Computed values

gaseous TaFCl4, name: tetrachlorofluorotantalum | ωB97X-D3(BJ) | distance between Ta and F 1.875 Å | shortest Ta–Cl bond length (central atom to ligand) 2.268 Å | maximum Ta–Cl distance (central atom to ligand) 2.312 Å | smallest ∠(Cl–Ta–Cl) 91 degrees | maximum Cl-Ta-Cl angle 120 degrees | θ_min(Cl–Ta–F) 89 degrees
gas-phase protonolysis TS for TaF5 + CH3CH(CH3)OH → Ta(CH3CH(CH3)O)F4 + HF, singlet-state reaction | ωB97X-D3(BJ) | Ta···F separation in the bond undergoing cleavage 2.24 Å | bond order (Mayer) of the Ta–F bond undergoing cleavage 0.38 | H···O separation in the bond undergoing cleavage 1.38 Å | bond order (Mayer) of the H–O bond undergoing cleavage 0.27 | forming Ta–O bond length 1.99 Å | Mayer's bond order for the nascent tantalum-oxygen bond 0.83